Simulation summary

With PBEsol, we obtain for TiSi$_2$C$_3$ in P6$_3$mc, no. 186 a calculated smallest direct gap of 1.091 eV.
Calculations on RuNi2Ge in Fm-3m with PBEsol yield a density of states within about 0.2 eV of the Fermi level of 1.392 states/eV per atom and a mean Fermi velocity of 1.667 10⁵ m/s.
Experiment gives MoS2 (2H, P63/mmc) at ambient pressure a static permittivity of 6.28 (single crystal, along c, 298 K, derived from single-oscillator fit, infrared reflectance). With PBE+D3(BJ), we obtain for 3R-molybdenum disulfide (under 1.5 GPa) a static dielectric constant of 13.8.
Calculations on a sheet of W2MoS4Se2 (+3% biaxial strain in its plane) with r2SCAN (remark: doubtful) yield an ionization potential of 5.91 eV.
With r2SCAN, we obtain for Ge$_2$BiSb$_3$Te$_8$ in Cm, no. 8 (under uniaxial strain of -1.5% in the [010] direction) (remark: doubtful: the cells may differ in a second way, such as a distortion that only some of them made, so their differences needn't come from the stated change) a uniaxial stress, positive in tension of -0.787 GPa.
Calculations on Al$_2$AsSb in R3m, no. 160 with LDA yield a bulk modulus of 64 GPa.
Calculations on RbKMg2F6 in Fm-3m with r2SCAN yield a volume of 12.9 Å³/atom.
With PET-OMat-S (machine-learned potential), we obtain for Mn$_2$Ir$_3$Ni$_3$ in P4mm, no. 99 a volume of 12.7 Å³/atom.